HSE06 ΔSCF on r²SCAN geometries run on a-InGaZnO4 (cooling rate 3 K/ps), nearest metal to an H on metal at an O vacancy holding two H (charge 0) (remark: not checked against measurements; a learned potential made the glass; some sites include a lasting rearrangement of the glass) finished: core-level In 3d binding-energy shift (relative to its element's mean in the defect-free film, highest of 5 sites where that is In) = 0.51 eV, scatter (1σ) of the core-level In 3d binding-energy shift (over 5 sites where that is In) = 0.32 eV